Simulation summary

According to r2SCAN+rVV10, the reaction H2O(g) → O(surface) + H2(g) on 4H-SiC(0001), with one H on each top Si atom, after adsorbing 1.0 O per nm² (0.98 nm² cell) (remark: this method missed its lab check on metals; on the hexagonally stacked one of this polytype's two terraces) has a mean differential reaction energy over the range from zero to this coverage of -0.97 eV.

At the HSE06//r2SCAN+rVV10 level, the reaction NH2(surface) + HBr(g) → Br(surface) + NH3(g) on AlN(0001), with NH2 on three in four of the top Al atoms and NH3 on the rest, after replacing 1.0 NH2 per nm² by Br (1.00 nm² cell) (remark: not checked against measurements; the polar slab has an unscreened field) shows a mean differential reaction energy over the range from zero to this coverage of -0.90 eV.